- OsRh3 (P4/mmm): PBE formation energy 0.02 eV/atom
- B2SeS2 (I41md): HSE06 calculated band gap 3.00 eV